Formula & System & Method & Remark & Result \\
\hline
single Nb atom on freestanding 1T-TiS$_{2}$ monolayer with one S vacancy in the top S layer & - & r2SCAN+rVV10 & not checked against measurements; a trap on the path costs more to leave; assumes that the spin changes freely & ΔE‡ for downward passage through the sheet, relative to the landing site on the upper face 0.63 eV; energy barrier for penetration through the sheet from below, measured from the landing site 1.25 eV \\
bare AlSb(110) surface & neutral Si atom on Sb's site, surface supercell of 1.61 nm² & rev-vdW-DF2//r2SCAN+rVV10 & r2SCAN+rVV10 missed its lab check & total-energy difference E$_{surface}$ layer − E$_{6th}$ layer 0.31 eV; 6th-to-2nd-layer segregation energy, negative when segregation is favoured 0.00 eV; ΔE$_{seg}$ from layer 6 to layer 3, negative when the atom prefers layer 3 0.06 eV; layer-6-to-layer-4 segregation energy, negative values favour segregation -0.01 eV \\